{"formula": "MoO3", "sg": "Pc", "case": "(010) surface, ending in O over half a plane of O and O, from the bulk band edges", "xc": "DFT-HSE06", "ionisation energy [eV]": 9.8, "lab value": "MoO3 (Pnma): ionisation energy = 9.5 eV"}
{"formula": "cobaltite (cobalt sulfarsenide)", "case": "(100) surface plane, top layer AsS, then 2 Co, from the bulk band edges", "xc": "DFT-HSE06", "ionisation energy [eV]": 6.0}
{"formula": "tetragonal Mg2ZnN2 (magnesium zinc nitride)", "sg": "I4/mmm", "case": "(211) surface plane, top layer Mg, then N, from the bulk band edges", "xc": "DFT-HSE06", "ionisation energy [eV]": 4.5}
{"formula": "rhombohedral Ba3Sc4O9 (barium scandium oxide)", "sg": "R-3", "case": "(0001) surface plane, top layer Sc, then 3 O, from the bulk band edges", "xc": "DFT-HSE06", "ionisation energy [eV]": 2.9}
{"formula": "monoclinic BaAgScTe3 (barium silver scandium telluride)", "sg": "P21/m", "case": "(001) surface plane, top layer Te, then Te and Sc, from the bulk band edges", "xc": "DFT-HSE06", "ionisation energy [eV]": 5.2}
{"formula": "triclinic Cu2Mg(PO4)2(100)", "sg": "P1", "case": "top layer half a plane of Cu, then O, O and Mg, from the bulk band edges", "xc": "DFT-r2SCAN", "ionisation energy [eV]": 6.8}
{"formula": "rhombohedral Co3InSnS2 (cobalt indium tin sulfide)", "sg": "R-3m", "case": "(01-12) surface plane, top layer S, then 2 Co, from the bulk band edges", "xc": "DFT-r2SCAN", "ionisation energy [eV]": 5.3}
{"formula": "chalcopyrite ZnSnAs2", "sg": "I-42d", "case": "(001) surface, ending in half a plane of As over ZnSn, from the bulk band edges", "xc": "DFT-HSE06", "ionisation energy [eV]": 5.2}
{"formula": "orthorhombic LaYSe3 (lanthanum yttrium selenide)", "sg": "Pnma", "case": "(100) surface plane, top layer Se, then Se and La, from the bulk band edges", "xc": "DFT-HSE06", "ionisation energy [eV]": 6.3}
{"formula": "BaMn2F6", "sg": "P-31m", "case": "(10-10) surface, ending in 2 F over Mn, from the bulk band edges", "xc": "r2SCAN+U", "ionisation energy [eV]": 5.6}
{"formula": "orthorhombic Mg2GaSbN4(110)", "sg": "Pmn21", "case": "top layer GaN, then MgN, from the bulk band edges", "xc": "DFT-HSE06", "ionisation energy [eV]": 5.8}
{"formula": "monoclinic K3GaTe3 (potassium gallium telluride)", "sg": "P21/c", "case": "(010) surface plane, top layer KTe, then KTe and K, from the bulk band edges", "xc": "DFT-HSE06", "ionisation energy [eV]": 4.8}
{"formula": "tetragonal Bi2OS2(100)", "sg": "P4/nmm", "case": "top layer Bi2OS2, then Bi2OS2, from the bulk band edges", "xc": "r2SCAN+rVV10", "ionisation energy [eV]": 5.2}
{"formula": "rhombohedral SrBi2O4 (strontium bismuth oxide)", "sg": "R-3m", "case": "(0001) surface plane, top layer BiO, then O, from the bulk band edges", "xc": "r2SCAN+rVV10", "ionisation energy [eV]": 4.7}
{"formula": "orthorhombic Cs4Zn3F10 (cesium zinc fluoride)", "sg": "Cmce", "case": "(111) surface plane, top layer CsF2, then CsF, from the bulk band edges", "xc": "DFT-HSE06", "ionisation energy [eV]": 7.5}
{"formula": "CuCd2GaTe4", "sg": "I-42m", "case": "(101) surface, ending in half a plane of Cu over Te, from the bulk band edges", "xc": "r2SCAN+rVV10", "ionisation energy [eV]": 5.0}
{"formula": "calcite-type chromium borate(01-18)", "case": "top layer O, then CrBO, from the bulk band edges", "xc": "DFT-HSE06", "ionisation energy [eV]": 7.4}
{"formula": "orthorhombic SrAu2SiTe4(001)", "sg": "I222", "case": "top layer 2 Te, then SrAu2Si, from the bulk band edges", "xc": "DFT-HSE06", "ionisation energy [eV]": 5.1}
{"formula": "tetragonal BeCdSi2As4(101)", "sg": "I-4", "case": "top layer As, then Be, from the bulk band edges", "xc": "DFT-HSE06", "ionisation energy [eV]": 5.2}
{"formula": "monoclinic TaO2 (tantalum dioxide)", "sg": "P21/c", "case": "(11-1) surface plane, top layer O, then O and Ta, from the bulk band edges", "xc": "DFT-r2SCAN", "ionisation energy [eV]": 3.9}
{"formula": "rhombohedral La2MgRuO6 (lanthanum magnesium ruthenium oxide)", "sg": "R-3", "case": "(10-14) surface plane, top layer 2 O, then La2MgRuO2, from the bulk band edges", "xc": "DFT-HSE06", "ionisation energy [eV]": 5.4}
{"formula": "La3FeO7", "sg": "Cmcm", "case": "(001) surface, ending in half a plane of LaFe over 2 O, from the bulk band edges", "xc": "DFT-r2SCAN", "ionisation energy [eV]": 5.7}
{"formula": "monoclinic Ge4SeS3(103)", "sg": "Pm", "case": "top layer Ge, then 2 S, from the bulk band edges", "xc": "DFT-HSE06", "ionisation energy [eV]": 4.9}
{"formula": "α-Cu3V2O8", "sg": "P-1", "case": "(001) surface, ending in O over O and Cu, from the bulk band edges", "xc": "DFT-HSE06", "ionisation energy [eV]": 7.8}